Simulation summary

Task: estimate the DFT (r2SCAN) result for a defect pair of substitutional Al on the Si site and substitutional C on the Si site in β-silicon nitride (lowest-energy configuration for each charge state) (remark: the pair may not be bound; its two charges lie on unlike sites or axes; not checked against measurements).
Answer: transition level above valence band (-1/-2) 3.84 eV, pressure coefficient of the transition level's height above the valence band (-1/-2) 48 meV/GPa and pressure coefficient of the transition level's depth below the conduction band (-1/-2) -33 meV/GPa

Task: estimate the optB88-vdW//rev-vdW-DF2 result for adsorbed acetylacetonate on Al-terminated NiAl(100) (1.49 nm² cell, acac: acetylacetonate) (remark: not checked against measurements; a forced packing, past saturation).
Answer: mean formation energy per adsorbate (4.0 per nm², against CH4(g), H2O(g) and H2(g)) 2.42 eV

Task: estimate the r2SCAN+rVV10 result for Si₂Cl₆ on unpassivated GaN(101̄0) (coverage 1.01 per nm², reacted: split into Si2Cl4 (on Ga and N) and 2 × Cl (on Ga), 2 Si-Cl bonds opened) (remark: not checked against measurements; other products may be lower).
Answer: reactive adsorption energy from the gas (negative if exothermic) -5.22 eV

Task: estimate the B3LYP-D4/C-PCM result for the transition state in the aqueous cleavage of the Ga-O bond of [Ga(OH)3-OSi(OH)3]⁻ (a cluster model of a silicate of Ga) by OH⁻ (3 further explicit waters, etchant at 1 mol/L, hydrolysis; at this point: Ga-O breaks) (remark: continuum solvation is poor at so high a charge).
Answer: magnitude of the imaginary frequency 85 cm-1

Task: estimate the DFT (PBEsol) result for a single N adatom on Au(111) (remark: the same calculation in r2SCAN+rVV10 missed its lab check on barriers).
Answer: hopping diffusion barrier in the easiest direction 0.687 eV

Q: What does r2SCAN+rVV10 give for the band of the antisymmetric C-H stretch of CH3 bonded to N (10 modes per cell) at the reacting site after the step Ti(NMe2)4 → Ti(NMe2)3* + NMe2* on bare (0001)-oriented Ru (slab model with a cell area of 1.0 nm²) (remark: such values missed their lab check in r2SCAN+rVV10; the product may have lower forms)?
A: The harmonic wavenumber of the band's lowest mode is 2944 cm-1 and the harmonic wavenumber of the band's highest mode is 3037 cm-1.

Task: estimate the DFT (r2SCAN) result for a defect pair of substitutional Zr on the Al site and a H interstitial in wurtzite aluminum nitride [P6₃mc, #186] (in the q = 0 charge state).
Answer: Bader charge of N (mean over 3 atoms 2.0 Å from the defect's centre) -2.19 e, Bader charge of Al (mean over 2 atoms 2.3 Å from the defect's centre) 2.41 e, Bader charge of Al (mean over 2 atoms 2.8 Å from the defect's centre) 2.40 e, Bader charge of N (mean over 3 atoms 2.9 Å from the defect's centre) -2.38 e, Bader charge of N (one atom 3.1 Å from the defect's centre) -2.26 e and Bader charge of Al (one atom 3.3 Å from the defect's centre) 2.40 e

Q: What does rev-vdW-DF2 give for MoCl₄ on NH/Mo(321) at a precoverage of 12.6 NH/nm² (periodic surface cell of 1.11 square nanometres) (remark: this method missed its lab check on clean surfaces; it may split as it lands)?
A: The adsorption energy (negative if bound) is -4.69 eV.

Task: estimate the DD-r2SCAN result for P on Si's site next to S on C's site in 4H-SiC [P63mc] (in its lowest form at each charge) (remark: the pair may not be bound; not checked against measurements).
Answer: transition level above valence band (+2/+1) 1.53 eV, pressure coefficient of the transition level's height above the valence band (+2/+1) 5 meV/GPa and pressure coefficient of the transition level's depth below the conduction band (+2/+1) -2 meV/GPa

Q: What does r2SCAN+rVV10 give for the etch step Br2(g) → Br (held as an anion, near the surface but with no covalent bond to it) + Br (on a further Si and its neighbour Si), with the surface's Si-Si parted (the first reaction of Br2 near the Si-Si dimer bond of (*Si)2(*SiH)SiBr) on H-terminated Si(100)-(2×1) (one H per dimer atom) (lateral cell size: 1.18 nm²) (remark: so low a frequency is only rough)?
A: The lower bound on the transition state's imaginary frequency is 48 cm-1.

Task: estimate the LAK on r2SCAN geometries result for an In atom (bonded to 4 O; 3.60 Å from the defect) at interstitial H (charge -1; as H on metal; nearest metals Ga at 1.6 Å, Ga at 1.8 Å, Ga at 2.8 Å, In at 3.0 Å and Ga at 3.2 Å) in amorphous In-Ga-Zn oxide (In:Ga:Zn = 1:2:1) (remark: such values missed their lab check, which had only other elements; a learned potential made the glass; usually not the lowest form at this charge).
Answer: quadrupole coupling C_Q of ¹¹⁵In -210 MHz

Q: What does hybrid DFT (HSE06) give for O-deficient site (V_O) with 2 H added, close to the a-HfO₂/a-SiO₂ interface (z = 5.5 Å into amorphous HfO₂, with z = 0 at interface 1) (remark: one site in one model; the passivant doesn't stay bonded at the defect)?
A: The net spin moment (charge state +4) is 0.00 μB.

Q: What does r2SCAN on r2SCAN+rVV10 geometries give for a polar o-phase (Pca21) HfO₂ (100) film with 6 layers of metal ions and vacuum on both sides (P ∥ c, 1 × (O → 2 F) per face, 25 Å² cell) (remark: not checked against measurements; the bare film is only metastable)?
A: The energy change from the bare film (per O replaced by 2 F, taking up HF and giving off H2O, negative if favorable) is -2.695 eV.

Q: What does rev-vdW-DF2 give for Sc substituted for a single top-layer Si atom at the Si/Ti-terminated (131) face of C54-structured TiSi₂ (a < b < c setting) (remark: this method missed its lab check on pure metals)?
A: The substitution energy (Sc taken from solid Sc, Si returned to solid Si) is 0.58 eV and the segregation energy (from the like site 4.6 Å deep, negative if this site is favored) is -0.39 eV.

Q: What does harmonic transition-state theory on rev-vdW-DF2 give for the reaction Rh(hfac)(CO)2* → Rh(CO)2* + hfac* on Rh(111) precovered with 5.7 NH per nm² (1.57 nm² cell, hfac: hexafluoroacetylacetonate) (remark: this method missed its lab check on clean surfaces' barriers; the barrier may be too high, as the path starts above the reactants' lowest state; may be too fast, as any rise to the separated fragments isn't counted)?
A: The log10 of the forward rate constant in s⁻¹ (200 °C) is -12.4, the log10 of the forward rate constant in s⁻¹ (300 °C) is -7.9, the log10 of the forward rate constant in s⁻¹ (400 °C) is -4.7 and the log10 of the reaction probability per collision from the gas (300 °C, if the layer doesn't block it) is -2.9.

Task: estimate the hybrid DFT (HSE06) result for a Si vacancy with added 3 H near the interface of amorphous SiO2 on amorphous InGaZnO4 (1.8 Å into the amorphous SiO2 from interface 1) (remark: one site in one model; includes a wider rearrangement of the stack; this method missed its lab check).
Answer: transition level above valence band of amorphous InGaZnO4 (+3/+1) 0.99 eV